Calculated properties

With RPBE, we obtain for In₃P₂As [P3m1] a calculated widest gap near the Fermi level of 0.512 eV and a calculated gap between filled and empty levels of 0.512 eV.
Calculations on the (110) surface plane of zincblende SnC (7.1 Å film, hydrogen-capped) with DFT-PBEsol yield a calculated smallest direct gap of 2.164 eV.
Calculations on ordered Hf₀.₅Zr₀.₅N [P4/mmm] with DFT-PBEsol yield a density of states within about 0.2 eV of the Fermi level of 0.309 states/eV per atom and a mean Fermi velocity of 10.25 10⁵ m/s.
With DFT-PBEsol, we obtain for the (100) surface of C54 TiSi2 [Fddd] (3.6 Å film) a mean distance to the nearest neighbour of 2.454 Å, a distance between the film's outermost nuclei of 2.220 Å and a shortest distance between two atoms of 2.440 Å.